Computed values

Task: estimate the PW91 result for a 2D sheet of ZrSeTe (+2% biaxial strain in its plane) (remark: doubtful: the gap is so narrow that the bands may be crossed or inverted).
Answer: computed min. direct gap 0.501 eV

Task: estimate the PBEsol+SOC result for B1 HfN (at 8 GPa).
Answer: average DOS within approximately ±0.2 eV of the Fermi level 0.288 states/eV per atom and mean carrier speed at the Fermi energy 11.12 10⁵ m/s